First-principles data

β-Ge₃N₄ [P6₃/m, No. 176]; r2SCAN+D3(BJ); calculated direct gap Eg,dir: 2.388 eV
YInSSe₂ [R3m, No. 160]; DFT-LDA; calculated direct gap Eg,dir: 1.544 eV